Simulation summary

## hydroxylated monoclinic HfO2(-111), with 2.3 terminal OH, 2.3 bridging OH and 2.3 H2O per nm², C atom (in C8H25N4Sn; bonded to 3 H and N; C-N 1.45 Å; one of 6 alike) of reacted Sn(NMe2)4 (turned into C8H25N4Sn (with H from the slab, on Hf and O)), coverage 0.76 per nm²
r2SCAN on r2SCAN+rVV10 geometries results
remark: other products may be lower
Bader charge of C (ground state): 0.40 e
Bader charge of C (with the core hole, counting its charge): -0.75 e
adsorbate's gain of Bader electrons with the core hole (which overstates the charge transfer): 0.10
range of the initial-state C 1s shifts over the like atoms (highest less lowest): 0.25 eV